{"formula": "Sr8N4O(001)", "sg": "F-43m", "case": "10.8 Å film", "xc": "mBEEF", "calculated electronic band gap [eV]": 0.00}
{"formula": "MoTiSiC3", "sg": "P3m1", "case": "neutral Mo-site vacancy (site 2 of 2), 48-atom cell, from the pure elements", "xc": "r²SCAN+SOC", "remark": "doubtful: it includes the strain energy of another functional's geometry", "defect formation energy [eV]": 2.78}
{"formula": "VMoS3Se", "sg": "Pmm2", "case": "S-site Bi (site 2 of 3), 1 in 12", "xc": "SevenNet-l3i5 (machine-learned potential)", "remark": "doubtful: it includes the strain energy of another functional's geometry", "energy of substitution [eV]": 1.66}
{"formula": "NbBe12", "sg": "I4/mmm", "case": "neutral Nb-on-Be antisite defect (12-fold site), 52-atom cell, Nb-rich", "xc": "BLYP", "remark": "doubtful: it includes the strain energy of another functional's geometry", "defect formation energy [eV]": 3.97}
{"formula": "Ni2CoFe", "sg": "P-3m1", "xc": "HSE", "maximum local spin moment [Bohr magnetons]": 3.163}
{"formula": "MnPdAu4Ni6", "sg": "Pmm2", "xc": "GGA-PBEsol", "remark": "doubtful", "DOS near E_F (about ±0.4 eV) [states/eV per atom]": 1.343, "spin polarization around the Fermi energy [%]": -30.35, "energy relative to the composition-weighted average of MnPd5Ni6 and MnAu5Ni6 in their Pmm2 forms [meV/atom]": -10.37}
{"formula": "BiYLa", "sg": "P4/nmm", "xc": "r²SCAN+SOC", "remark": "doubtful: it includes the strain energy of another functional's geometry", "ΔH_f [eV/atom]": -0.84}
{"formula": "Co5Ir2Ru3", "sg": "P3m1", "xc": "SevenNet-0 (machine-learned potential)", "G_VRH [GPa]": 50.24, "Young's modulus (Voigt–Reuss–Hill average) [GPa]": 142.4, "stiffness matrix element C11 [GPa]": 428.7, "stiffness matrix element C12 [GPa]": 313.9, "stiffness matrix element C13 [GPa]": 195.0, "stiffness matrix element C33 [GPa]": 365.1}
{"formula": "In5Hf2", "case": "(100)-cut slab, about 10 Å thick", "xc": "HSE12", "DOS near E_F (about ±0.2 eV) [states/eV per atom]": 0.499}
{"formula": "U2N2Te", "sg": "I4/mmm", "case": "(101) surface, 7.3 Å film", "xc": "LDA", "net magnetic moment μ [μB per atom]": 0.80}
{"formula": "Zr3C", "case": "(11-20)-cut slab, about 8 Å thick, with Hf for the outermost Zr", "xc": "HSE", "work function φ [eV]": 3.25}
{"formula": "AlB4N5", "sg": "I-4", "case": "neutral N-site vacancy (3-fold site), 30-atom cell", "xc": "DD-RSH-CAM", "calculated energy gap between occupied and unoccupied states [eV]": 2.381, "total magnetization of the cell [Bohr magnetons]": 1, "maximum local spin moment [Bohr magnetons]": 0.236}
{"formula": "Np(100)", "sg": "P4/nmm", "case": "9.1 Å film", "xc": "PET-OMat-S (machine-learned potential)", "surface energy γ [J m-2]": 1.49}
{"formula": "AuBaO2", "sg": "P6_3/mmc", "case": "O-site N, 1 in 16", "xc": "HSE", "remark": "doubtful: the cells may be in different spin or electronic states, so their differences needn't come from the stated change", "DOS near E_F (about ±0.4 eV) [states/eV per atom]": 0.806}
{"formula": "La8Ge3Se5", "sg": "R-3m", "case": "Se-site P (site 1 of 3), 1 in 10", "xc": "HSE", "DOS near E_F (about ±0.4 eV) [states/eV per atom]": 0.214}
{"formula": "Al4NiRu3", "sg": "Pmmm", "case": "Ni-site Co, 25% Co", "xc": "optB88-vdW", "DOS near E_F (about ±0.4 eV) [states/eV per atom]": 0.625}
{"formula": "Sn2MnHf6", "sg": "P-62m", "case": "Sn-site Bi, 1 in 6", "xc": "r²SCAN", "lattice constant a [Å]": 7.925, "c-axis length [Å]": 3.445, "average nearest-neighbor distance at the 11-coordinate dopant site [Å]": 3.129, "relative change in mean atomic volume [%]": 0.579}
{"formula": "CoRh4(001)", "sg": "C2/m", "case": "11.2 Å film", "xc": "r²SCAN", "remark": "doubtful: it includes the strain energy of another functional's geometry", "surface energy γ [J m-2]": 2.41}
{"formula": "TiAl2", "sg": "Pmmn", "case": "neutral H interstitial, 24-atom cell, Al-rich", "xc": "GGA-PBEsol", "defect formation energy [eV]": -0.71}
{"formula": "scheelite-type ScLiF4(001)", "case": "10.0 Å film", "xc": "LDA", "valence band maximum below the vacuum level [eV]": 9.34}
{"formula": "Zn4Mg3S5Se2", "sg": "R3m", "case": "neutral interstitial Cu atom, 42-atom cell, from the pure elements", "xc": "r²SCAN", "defect formation energy [eV]": 3.13}
{"formula": "Sc3Se", "case": "(001)-cut slab, about 8 Å thick", "xc": "PBEsol+SOC", "DOS near E_F (about ±0.2 eV) [states/eV per atom]": 1.249}
{"formula": "Ag2GeSTe2(100)", "sg": "Cmc2_1", "case": "6.5 Å film", "xc": "HSE", "mean distance to the closest neighbouring atom [Å]": 2.488, "z_max − z_min of the slab's atomic positions [Å]": 4.453, "shortest interatomic distance [Å]": 2.320}
{"formula": "Rh12Zr3Sc", "sg": "P4/mmm", "case": "neutral Zr-on-Rh antisite defect (site 4 of 5), 32-atom cell, from the pure elements", "xc": "r²SCAN+D3(BJ)", "defect formation energy [eV]": -0.34}
{"formula": "WNb3HfC5", "sg": "R3m", "case": "W-site Zr, 1 in 4", "xc": "HSE", "energy of substitution [eV]": -2.98}
{"formula": "Pt2Au", "sg": "P-3m1", "case": "(0001) surface, 13.9 Å film", "xc": "r²SCAN+SOC", "DOS near E_F (about ±0.2 eV) [states/eV per atom]": 0.946}
{"formula": "TiMoAl2", "sg": "Imm2", "xc": "mBEEF", "average electron speed at the Fermi level [10⁵ m/s]": 2.744}
{"formula": "La2NiGaSi2", "sg": "Imm2", "case": "(100) surface, 4.1 Å film", "xc": "MACE-MPA-0 (machine-learned potential)", "surface energy γ [J m-2]": 1.02}
{"formula": "PdAg5Pt2Mg4", "sg": "Cm", "xc": "HSE", "DOS near E_F (about ±0.4 eV) [states/eV per atom]": 0.271}
{"formula": "Bi2In3Ca(110)", "sg": "C2/c", "case": "11.2 Å film", "xc": "r²SCAN+SOC", "remark": "doubtful: it includes the strain energy of another functional's geometry", "surface energy γ [J m-2]": 0.26}
{"formula": "FeB4", "sg": "P63/mmc", "xc": "r²SCAN", "net magnetic moment μ [μB per atom]": 0.23}
{"formula": "RhTi", "case": "(001)-cut slab, about 8 Å thick, with Ir for the outermost Rh", "xc": "HSE", "calculated electronic band gap [eV]": 0.00}